Computed values

| Compound | System | Theory | Remark | N 1s core-electron binding energy shift (ΔCEBE) relative to N bound to N in an isolated N2 molecule [eV] | Core-hole relaxation part of ΔEB(N 1s) w.r.t. N bound to a neighbouring N in gas-phase N2 [eV] |
|---|---|---|---|---|---|
| fluorinated monoclinic HfO2(001), with 7.6 bridging F per nm² | N atom (bonded to N, and to Hf of the surface) of intact adsorbed N2, coverage 0.95 per nm² | r2SCAN ΔSCF on r2SCAN+rVV10 geometries | not checked against measurements; one of several forms of this termination; the surface is metastable, as it has a lower form; less sure, as electrons probably drifted into a level that the hole pulls down | -0.86 | -2.33 |